DFT results

TASK on r²SCAN geometries predicts that P6_3mc GaN with a substitutional S_N concentration of 9.2×10²⁰ cm⁻³ (2.08% of N sites) (neutral dopants in a periodic supercell, undoped r2SCAN lattice parameters, without SOC) (remark: the same calculation in HSE06 missed its lab check) has a calculated change in the band gap on doping (between the host-like band edges) of 0.009 eV. LAK on r²SCAN geometries gives Si3Ge (P-4m2) with Sn on 0.694% of the Si sites (2.5×10²⁰ cm⁻³) (ordered alloy, periodic array of neutral dopants, site beside 2 Si and 2 Ge, at the undoped r2SCAN lattice, site symmetry mm2, no spin-orbit coupling) (remark: the same calculation in HSE06 missed its lab check; another form is close in energy, and other methods may prefer it) a calculated change in the band gap on doping (between the host-like band edges) of -0.015 eV. HSE06 on r²SCAN geometries predicts that Al-doped β-Ga2O3 (C2/m, 8.33% of Ga sites substituted, 3.2×10²¹ cm⁻³) (periodic supercell, dopant charge state q = 0, site next to 6 O, undoped r2SCAN cell parameters, site point group m, SOC not included) (remark: this method missed its lab check; another form is close in energy, and other methods may prefer it) has a calculated change in the band gap on doping (between the host-like band edges) of 0.049 eV. r²SCAN on r²SCAN+rVV10 geometries predicts that 2H-WS2 (P63/mmc) with Br on 2.08% of the S sites (7.7×10²⁰ cm⁻³) (bulk layered crystal, periodic array of neutral dopants, at the undoped r2SCAN+rVV10 lattice, no spin-orbit coupling) (remark: not checked against measurements; its carriers are neither clearly free nor bound) has a calculated change in the band gap on doping (between the host-like band edges) of -0.067 eV. TASK on r²SCAN geometries gives rhombohedral (R3m) InGaZnO4 in which 1.56% of the O is replaced by F ([F] = 7.7×10²⁰ cm⁻³) (crystal with Ga and Zn in separate layers, periodic array of neutral dopants, site beside 1 Ga and 3 Zn, at the undoped r2SCAN lattice, site symmetry 3m, no spin-orbit coupling) (remark: the same calculation in HSE06 missed its lab check; another form is close in energy, and other methods may prefer it) a calculated change in the band gap on doping (between the host-like band edges) of -0.018 eV. LAK on r²SCAN geometries predicts that SiGe (F-43m) with Al on 0.926% of the Si sites (2.2×10²⁰ cm⁻³) (ordered alloy, periodic array of neutral dopants, at the undoped r2SCAN lattice, no spin-orbit coupling) (remark: the same calculation in HSE06 missed its lab check) has a calculated change in the band gap on doping (between the host-like band edges) of -0.026 eV. TASK on r²SCAN geometries predicts that β-Ga2O3 (C2/m) with Ta on 4.17% of the Ga sites (1.6×10²¹ cm⁻³) (periodic array of neutral dopants, site beside 6 O, at the undoped r2SCAN lattice, no spin-orbit coupling) (remark: the same calculation in HSE06 missed its lab check; dopant states pin the Fermi level, so the carrier count is an estimate) has a calculated change in the band gap on doping (between the host-like band edges) of 0.127 eV. TASK on r²SCAN geometries predicts that Si3Ge (P-4m2) at a substitutional As doping level of 1.5×10²¹/cm³ (4.17% of Si positions) (ordered alloy, periodic array of neutral dopants, site beside 2 Si and 2 Ge, at the undoped r2SCAN lattice, site symmetry mm2, no spin-orbit coupling) (remark: the same calculation in HSE06 missed its lab check; another form is close in energy, and other methods may prefer it) has a calculated change in the band gap on doping (between the host-like band edges) of 0.012 eV. LAK on r²SCAN geometries gives InP (F-43m) at a substitutional S doping level of 6.1×10²⁰ cm⁻³ (P-site dopant fraction x = 3.12%) (ordered neutral dopants, r2SCAN+rVV10 lattice parameters of the pristine host, spin-orbit coupling neglected) (remark: the same calculation in HSE06 missed its lab check) a calculated change in the band gap on doping (between the host-like band edges) of -0.064 eV. HSE06 on r²SCAN geometries gives ZnO (P63mc) with Si on 2.78% of the Zn sites (1.2×10²¹ cm⁻³) (periodic array of neutral dopants, at the undoped r2SCAN lattice, no spin-orbit coupling) (remark: this method missed its lab check) a calculated change in the band gap on doping (between the host-like band edges) of -0.295 eV. TASK on r²SCAN geometries predicts that InP (F-43m) at a substitutional Ge doping level of 7.3×10²⁰ cm⁻³ (P-site dopant fraction x = 3.7%) (ordered neutral dopants, r2SCAN+rVV10 lattice parameters of the pristine host, spin-orbit coupling neglected) (remark: the same calculation in HSE06 missed its lab check) has a calculated change in the band gap on doping (between the host-like band edges) of -0.198 eV. TASK on r²SCAN geometries gives InGaZnO4:H (R3m, 2.78% substitution on the O site, [H] = 1.4×10²¹ cm⁻³) (crystal with Ga and Zn in separate layers, periodic array of neutral dopants, site beside 1 Ga and 3 Zn, at the undoped r2SCAN lattice, site symmetry m, no spin-orbit coupling) (remark: the same calculation in HSE06 missed its lab check) a calculated change in the band gap on doping (between the host-like band edges) of 0.231 eV.